Simulation summary

| formula | space group | system | theory | remark | result |
|---|---|---|---|---|---|
| MoAs2 (molybdenum diarsenide) | C2/m | - | r2SCAN | - | density 8.02 g/cm³; energy above competing phases -18 meV/atom; cohesive energy 4.06 eV/atom; states at Fermi level 0.32 per eV per atom |
| HgCa2Se3 | C2/c | - | r2SCAN+rVV10 | - | net moment 0.00 μB/atom |
| NiV | I4_1/amd | (116)-oriented surface | r2SCAN | - | surface energy 2.55 J/m2 |
| Cs2CoSiO4 | Cmc21 | - | r2SCAN+U | - | bulk modulus 39 GPa |
| Hg3TeS2 | C2 | - | a search for surface states (r2SCAN+rVV10) | - | calculated semilocal surface band gap 1.00 eV |
| In16ZnCd7Br32 | C2/m | (22-1)-oriented surface | r2SCAN | - | surface energy 0.11 J/m2 |
| Sn8Ge7TaF48 | Fmmm | - | r2SCAN0 | - | calculated band gap 3.09 eV |
| MnHfSi | Pnma | (101)-oriented surface | RPBE | on (101), O next to Hf, H to Hf and Mn | barrier to splitting adsorbed H2O in RPBE 0.27 eV; transition-state energy for splitting H2O in RPBE -0.45 eV |